DFT results

| Crystal | Symmetry | Case | measured | Functional | Remark | Result |
|---|---|---|---|---|---|---|
| ordered WSe₀.₅S₁.₅ | P6̄m2, hexagonal | - | - | r2SCAN+rVV10 | - | atomic volume 18.7 Å^3/atom |
| Ga16 Hf6 Ni7 | Fm3̄m, cubic | - | - | r2SCAN | - | shear modulus of elasticity 73 GPa; modulus of elasticity 188 GPa |
| O6 Pt1 Sr4 | R3̄c, rhombohedral | - | - | r2SCAN | - | magnetic moment per atom 0.00 μB per atom |
| H2 Hf3 N4 | R3̄m, rhombohedral | - | - | r2SCAN | - | bulk modulus B 91 GPa |
| F1 I13 Nb6 | C222₁, orthorhombic | (010) surface plane | - | the study of adsorption in HSE06+D4 (starting from r2SCAN+rVV10's structures) | - | CO adsorption energy (HSE06+D4) -0.87 eV |
| Bi1 O4 Ta1 | P1̄, triclinic | - | - | r2SCAN+rVV10 | - | magnetic moment per atom 0.00 μB per atom |
| Mn3FeCo4As2 | I4/mmm | - | - | r2SCAN | - | shear modulus of elasticity 58 GPa; modulus of elasticity 151 GPa |
| B3 Cl3 S3 | P6₃/m, hexagonal | (101̄2) surface plane | - | r2SCAN+rVV10 | - | surface energy σ 0.09 J m⁻² |
| Mn4SnGe | P4/nmm | - | - | r2SCAN | - | bulk modulus B 78 GPa |
| LaHf2N3 | P-3m1 | - | - | r2SCAN | - | surface energy for the energetically favored orientation and termination 1.40 J m⁻²; work function ϕ of the energetically favoured termination of the easiest-to-form crystal face 1.87 eV |
| Ge1 Mg1 O3 | R3c, rhombohedral | - | Ge1 Mg1 O3 (phase not stated): formation enthalpy = -1208.3 kJ/mol (298 K) | HSEsol | - | ΔHf -2.24 eV/atom |
| Al1 O6 Te1 Tl1 | P321, trigonal | (101̄1) surface plane | - | r2SCAN | may be polar | surface energy σ 1.13 J m⁻² |